Simulation summary

orthorhombic dysprosium scandium niobium oxide Dy₂ScNbO₇ [Imma] by r²SCAN (remark: 4f moments left out) => net spin moment 0.0 μB per atom
SrFe31 [Fm-3m] by r²SCAN => net spin moment 2.6 μB per atom
rhombohedral europium hafnium nitride EuHfN₂ [R3̄m] by r²SCAN => net spin moment 0.0 μB per atom
trigonal Fe-Zn compound Fe₂Zn [P3̄m1] by r²SCAN => net spin moment 1.6 μB per atom
orthorhombic sodium manganese chromium oxide Na₂MnCr₂O₆ [Cmcm] by r²SCAN+U (remark: the magnetic order is undecided) => net spin moment 0.0 μB per atom
YIn(BO3)2 [R-3] by r²SCAN+rVV10 => net spin moment 0.0 μB per atom
Ga2SbP [P-4m2] by r²SCAN+rVV10 => net spin moment 0.0 μB per atom
monoclinic Zn₂₄Ga₂₄AsO₂₄N₂₃ [Cm] by r²SCAN => net spin moment 0.0 μB per atom